First-principles data

formula & space group & case & method & conduction band minimum below the vacuum level [eV] \\
\hline
MgPb3S3Se & Cm & (010) surface, 10.2 Å film & LDA & 4.24 \\
AsP & P2$_{1}$/m & freestanding sheet, 3 layers thick & HSE06+D3(BJ) & 4.21 \\
Sr2AsCl & R-3m & (11-20) surface, 8.9 Å film & HISS & 2.27 \\
LaAuAsH(11$\bar{2}$0) surface & P3m1 & 6.5 Å thick & PBEsol & 3.93 \\